Al2Sc (space group Fd-3m), free-standing 0.62 nm diameter [110] nanowire, 9 atoms per repeat, as Al6Sc3 by r2SCAN meta-GGA (remark: not checked against measurements; magnetic here, unlike the bulk, perhaps spuriously) => formation energy per atom relative to the parent bulk crystal at 0 K 1.216 eV per atom, excess energy per unit nominal surface area at 0 K 1.68 J/m²